formula  system  functional  remark  atoms-in-molecules (AIM) charge on the kicked Ge before the impulse [e]  pre-recoil average Bader net charge of the germanium atoms bonded to it [e]  pre-recoil average Bader net charge of the silicon atoms bonded to it [e]
Si0.5Ge0.5(100)-(2×1), with one H on each dimer atom, then modified (added HF: 2.4 per nm²)  recoil ejection of GeH2 from the surface, kick along the outward normal to the group GeH2 as a whole, which has 1 Ge-Si and 1 Ge-Ge bonds to the surface and whose Ge lies 2.98 Å below the highest atom, 1.22 nm² cell at 0 K  r2SCAN meta-GGA  Bader's method divides the host's own bonds unreliably  0.45  -0.14  0.16